Computed values

Compound, Symmetry, Theory, Result, measured
NaBaIrH6, "F-43m, No. 216", DFT-PBEsol, formation energy -0.57 eV atom⁻¹, -
argentic oxide, "C2/m, No. 12", DFT-r2SCAN, theoretical density 7.72 g/cm^3; E_hull (compound itself excluded from the hull) 23 meV/atom; cohesive energy E_c 2.99 eV atom⁻¹; D(E_F) 0.20 per eV per atom, AgO (P21/c): density = 7.5 g/cm³ (298 K)
LiLa3Bi5, "P63/mcm, No. 193", DFT-PBEsol, theoretical density 9.33 g/cm^3; D(E_F) 0.61 per eV per atom, -
LiBePdBr5, "C2/m, No. 12", r2SCAN+rVV10, "lowest optic-mode frequency ω_opt,min 19 cm^-1; highest zone-centre vibrational frequency including the LO shift 572 cm^-1; combined spectral width of the hyperbolic regions 171 cm^-1; lowest polar transverse optical phonon frequency ω_TO 154 cm^-1", -
Na5CaO2, "R-3m, No. 166", DFT-r2SCAN, total magnetic moment per atom 0.00 Bohr magnetons per atom, -
BaB2P4, "C2, No. 5", r2SCAN+rVV10, total magnetic moment per atom 0.00 Bohr magnetons per atom, -
indium oxide chloride, "Pmmn, No. 59", HSE06+D3, formation energy -1.54 eV atom⁻¹, -
CsTeSe3, "P21/c, No. 14", DFT-HSE06, calculated energy band gap 0.81 eV, -